hydroxylated monoclinic HfO2(-111), with 2.3 terminal OH and 2.3 bridging OH per nm², reaction O-H* + Ru(dmbd)(CO)3 → O-Ru(CO)3(dmbd·H)* (Ru(dmbd)(CO)3 = tricarbonyl(2,3-dimethylbutadiene)ruthenium), 1.31 nm² cell; HSE06-D3(BJ)//r2SCAN+rVV10 (remark: not checked against measurements); reaction energy to the adsorbed products relative to the separated reactants (annealed surface): -0.44 eV
amorphous SiO2 with 4.1 F per nm², reaction Hf(NEtMe)4 → Hf(NEtMe)3* + NEtMe* (opening one of the surface's Si-O bonds; Hf(NEtMe)4 = tetrakis(ethylmethylamido)hafnium), 1.45 nm² cell; ωB97M-V//r2SCAN+rVV10 (remark: not checked against measurements; one patch of a glass that a learned potential made; the slab has a lower form); reaction energy to the adsorbed products relative to the separated reactants (annealed surface): -1.84 eV
bare TiN(100) surface, reaction MoO2(acac)2 → C10H13MoO6* + H* (by C-H scission, on the surface's metal atoms; MoO2(acac)2 = bis(acetylacetonato)dioxomolybdenum), 1.78 nm² cell; RPBE//r2SCAN+rVV10 (remark: not checked against measurements); adsorbed-product state energy with respect to the isolated reactants: -1.04 eV
clean (110) facet of W, reaction WF6 → WF5* + F* at a full inhibitor layer of acetic acid (bound by AcOH → C2H3O2* + ½ H2; 7.4 per nm²), less one molecule per cell,, 1.48 nm² cell; rev-vdW-DF2//r2SCAN+rVV10 (remark: not checked against measurements; the inhibitors move aside, over an unknown barrier); adsorbed-product state energy with respect to the isolated reactants: 0.23 eV